First-principles data

A surface Ru atom (bonded to 9 Ru, and to Si of the adsorbate; level with the adsorbate-free surface's top heavy atom; one of 3 alike) beside intact adsorbed SiF2 on clean (0001) surface of ruthenium (coverage 0.99 × 10¹⁴ cm⁻²) was studied in r2SCAN on r2SCAN+rVV10 geometries, where its Bader charge of Ru (ground state) equals -0.29 e, its Bader charge of Ru (with the core hole, counting its charge) equals -0.56 e and its range of the initial-state Ru 3d5/2 shifts over the like atoms (highest less lowest) equals 0.18 eV.